Formula & Symmetry & Method & Calculated energy band gap [eV] & measured \\
\hline
C$_{13}$H$_{22}$O & P$\bar{1}$ & r²SCAN+rVV10 & 5.0 & - \\
IrGa3 & P42/mnm & HSE06 hybrid DFT & 0.2 & - \\
thallium calcium bromide (Tl$_2$CaBr$_4$) & Pbam & HSE06 hybrid DFT & 3.7 & - \\
copper sulfide (Cu$_3$S$_2$) & R32 & HSE06 hybrid DFT & 0.0 & - \\
LiSn(NH$_2$)$_3$ & P2$_1$/c & HSE06 hybrid DFT & 3.7 & - \\
tetragonal double perovskite Sr2CdWO6 & - & HSE06 hybrid DFT & 4.6 & - \\
Pu$_2$SeF$_4$ & R$\bar{3}$m & HSE06 hybrid DFT & 2.3 & - \\
magnesium beryllium oxide (MgBeO$_2$) & Pna2$_1$ & GW (G0W0@r²SCAN) & 8.1 & - \\
K$_2$BaGeO$_4$ & I$\bar{4}$ & HSE06 hybrid DFT & 4.5 & - \\
hexavanadium tridecaoxide (V$_6$O$_{13}$) & Fmmm & HSE06 hybrid DFT & 0.0 & V6O13 (phase not stated): band gap 0.12 eV (100 K, insulating phase, approximate, angle-integrated photoemission gap, soft X-ray photoemission) \\
lanthanum scandium nickel phosphide (LaScNi$_2$P$_2$) & P$\bar{3}$m1 & HSE06 hybrid DFT & 0.0 & - \\
Ag2Ir3O8 & C2/m & HSE06 hybrid DFT & 0.6 & - \\
titanium molybdenum germanide (TiMoGe$_4$) & Cmmm & r2SCAN meta-GGA & 0.0 & - \\
C$_{16}$H$_{32}$N$_4$O$_8$S$_2$ & P$\bar{1}$ & HSE06 hybrid DFT & 4.1 & - \\
Ac2MnN4 & P21/m & HSE06 hybrid DFT & 1.1 & - \\
Li2SeO4 & R-3 & HSE06 hybrid DFT & 6.3 & - \\